{"formula": "hafnium nickel aluminum antimonide Hf6NiAlSb", "sg": "P-62c", "xc": "r2SCAN meta-GGA", "magnetization M [μB/atom]": 0.0}
{"formula": "titanium tantalum carbide Ti3Ta5C4", "sg": "R3m", "xc": "r2SCAN meta-GGA", "remark": "the magnetic order is undecided", "magnetization M [μB/atom]": 0.0}
{"formula": "LaRuSiF", "sg": "P4/nmm", "xc": "r2SCAN meta-GGA", "magnetization M [μB/atom]": 0.0}
{"formula": "PbHg4CdZn3Sn3O16", "sg": "P2", "xc": "r2SCAN meta-GGA", "magnetization M [μB/atom]": 0.0}
{"formula": "intermetallic NiCuAl3", "sg": "P3m1", "xc": "r2SCAN meta-GGA", "magnetization M [μB/atom]": 0.0}
{"formula": "Sc4Bi3Te", "sg": "Cmmm", "xc": "r2SCAN+rVV10", "magnetization M [μB/atom]": 0.0}
{"formula": "Hf4AlC3", "sg": "P63/mmc", "xc": "r2SCAN meta-GGA", "magnetization M [μB/atom]": 0.0}
{"formula": "orthorhombic magnesium germanium nitride", "sg": "Pna2_1", "xc": "r2SCAN meta-GGA", "magnetization M [μB/atom]": 0.0}
{"formula": "strontium tantalum oxide Sr3Ta4O12", "sg": "Im-3", "xc": "r2SCAN meta-GGA", "magnetization M [μB/atom]": 0.0}
{"formula": "Zr2Ta2NbAl15", "sg": "I4mm", "xc": "r2SCAN meta-GGA", "magnetization M [μB/atom]": 0.0}
{"formula": "Mg4Zn4TeS7", "sg": "P-4m2", "xc": "r2SCAN meta-GGA", "magnetization M [μB/atom]": 0.0}
{"formula": "lutetium hafnium gallium carbide Lu2Hf4Ga3C3", "sg": "Cmcm", "xc": "r2SCAN meta-GGA", "magnetization M [μB/atom]": 0.0}
{"formula": "Sc2InSbTe2", "sg": "P-4m2", "xc": "DFT (PBEsol)", "magnetization M [μB/atom]": 0.0}
{"formula": "titanium tin nitride Ti6Sn2N", "sg": "I4/mmm", "xc": "r2SCAN meta-GGA", "remark": "the magnetic order is undecided", "magnetization M [μB/atom]": 0.0}
{"formula": "BeGa2SiAs4", "sg": "I-4", "xc": "r2SCAN meta-GGA", "magnetization M [μB/atom]": 0.0}
{"formula": "hafnium germanide HfGe", "sg": "Cmcm", "xc": "r2SCAN meta-GGA", "magnetization M [μB/atom]": 0.0}
{"formula": "scandium phosphide Sc3P", "sg": "Pnma", "xc": "r2SCAN meta-GGA", "magnetization M [μB/atom]": 0.0}
{"formula": "TaNbCH", "sg": "P3m1", "xc": "r2SCAN meta-GGA", "magnetization M [μB/atom]": 0.0}
{"formula": "cobalt gallium carbide Co3GaC", "sg": "Pm-3m", "xc": "DFT (PBEsol)", "magnetization M [μB/atom]": 0.0}
{"formula": "CuZn2PS", "sg": "P4_2/nmc", "xc": "r2SCAN meta-GGA", "magnetization M [μB/atom]": 0.0}
{"formula": "yttrium platinum oxide YPt2O4", "sg": "I4_1/a", "xc": "r2SCAN meta-GGA", "magnetization M [μB/atom]": 0.0}
{"formula": "LaRuGeF", "sg": "P4/nmm", "xc": "r2SCAN meta-GGA", "magnetization M [μB/atom]": 0.0}
{"formula": "bismuth magnesium oxide Bi2Mg4O9", "sg": "P-3c1", "xc": "r2SCAN meta-GGA", "magnetization M [μB/atom]": 0.0}
{"formula": "intermetallic YGa3", "sg": "Pm-3m", "xc": "r2SCAN meta-GGA", "magnetization M [μB/atom]": 0.0}
{"formula": "B2 ScAl", "xc": "r2SCAN meta-GGA", "magnetization M [μB/atom]": 0.0}
{"formula": "ZrSi2N4", "sg": "R-3m", "xc": "r2SCAN meta-GGA", "magnetization M [μB/atom]": 0.0}
{"formula": "intermetallic Ti6ZnAl", "sg": "Fm-3m", "xc": "r2SCAN meta-GGA", "magnetization M [μB/atom]": 0.0}
{"formula": "tantalum carbide Ta7C3", "sg": "P-3m1", "xc": "r2SCAN meta-GGA", "magnetization M [μB/atom]": 0.0}
{"formula": "scandium cadmium nitride Sc6Cd2N", "sg": "Fm-3m", "xc": "r2SCAN meta-GGA", "remark": "the magnetic order is undecided", "magnetization M [μB/atom]": 0.1}
{"formula": "intermetallic Pd2HfIn", "sg": "Fm-3m", "xc": "r2SCAN meta-GGA", "magnetization M [μB/atom]": 0.0}
{"formula": "yttrium rhenium silicide YRe4Si2", "sg": "Cmmm", "xc": "r2SCAN meta-GGA", "magnetization M [μB/atom]": 0.0}
{"formula": "NH4NaLi2Lu3Be2F17", "sg": "R3", "xc": "r2SCAN meta-GGA", "magnetization M [μB/atom]": 0.0}